DFT results

interstitial O in a stack of monoclinic HfO2(010) between Mo(110) electrodes with 5.6 more O per nm², 3.3 Å inside the electrode from interface 1, 9.4×10¹³ per cm² by HSE06 (remark: one site in one model) => Bader charge of the O atom -1.32 e
O on N's site in a stack of monoclinic HfO2(001) between TiN(111) electrodes, 3.5 Å inside the electrode from interface 1, at a site bonded to 6 Ti, 6.3×10¹³ per cm² by HSE06 (remark: one site in one model) => Bader charge of the O atom -1.49 e
O_C substitutional defect in the Ti3AlC(001)/m-HfO2(001)/Ti3AlC(001) heterostructure, 6-fold Ti-coordinated site in the electrode, 2.1 Å from interface 1, 7.5×10¹³ cm⁻² by HSE06 (remark: one site in one model; run without spin) => Bader charge of the O atom -1.59 e
β-MoSi2 (space group P6222), interstitial O by r2SCAN (remark: may be far off, from a poor partition) => oxygen Bader net charge at a total defect charge of 0 -1.72 e, oxygen Bader net charge at a total defect charge of -2 -1.78 e
N-site O in TiN(111)/o-phase Hf0.5Zr0.5O2/TiN(111), 6-fold Ti-coordinated site in the electrode, 3.5 Å from interface 1, 6.3×10¹³ cm⁻² by LAK (remark: one site in one model) => Bader charge of the O atom -1.47 e
interstitial O in a stack of monoclinic HfO2(010) between Pt(111) electrodes, 2.9 Å inside the electrode from interface 1, 9.4×10¹³ per cm² by HSE06 (remark: one site in one model; run without spin) => Bader charge of the O atom -0.85 e
O_N substitutional defect in the TaN(001)/m-HfO2(001)/TaN(001) heterostructure, 6-fold Ta-coordinated site in the electrode, 4.3 Å from interface 1, 7.5×10¹³ cm⁻² by PBEsol (remark: one site in one model) => Bader charge of the O atom -1.35 e
cristobalite-like germanium(IV) selenide (space group I-42d), oxygen interstitial by r2SCAN+rVV10 (remark: the guest may have taken a host atom's site) => oxygen Bader net charge at a total defect charge of 0 -1.23 e
interstitial O in a stack of amorphous HfO2 and amorphous SiO2 between TiN(001) electrodes with 1.7 more O per nm², 3.2 Å inside the electrode from interface 1 (with the amorphous HfO2), 8.6×10¹³ per cm² by LAK (remark: one site in one model) => Bader charge of the O atom -1.17 e
O_N substitutional defect in the TiN(001)/m-ZrO2(010)/TiN(001) heterostructure, 6-fold Ti-coordinated site in the electrode, 4.2 Å from interface 1, 9.2×10¹³ cm⁻² by HSE06 (remark: one site in one model) => Bader charge of the O atom -1.49 e